Computed values

Formula	Space group	Functional	Total energy relative to the hexagonal close-packed (A3) phase [meV per atom]
elemental ruthenium	Fm-3m, #225	GFN1-xTB (tight binding)	22.75